First-principles data

Q: What does r²SCAN give for AlN (space group P63mc) (wurtzite structure, in tension along [2-1-10], other stresses relaxed)?
A: The interatomic distance of the most elongated Al-N neighbor pair at 12.5% strain in tension is 1.966 Å, the interatomic distance of the most elongated Al-N neighbor pair at 15% strain in tension is 1.982 Å, the interatomic distance of the most elongated Al-N neighbor pair at 16.5% strain in tension is 1.987 Å, the interatomic distance of the most elongated Al-N neighbor pair at 17% strain in tension is 1.988 Å, the interatomic distance of the most elongated Al-N neighbor pair at 17.5% strain in tension is 1.989 Å and the interatomic distance of the most elongated Al-N neighbor pair at 17.8% strain in tension is 1.986 Å.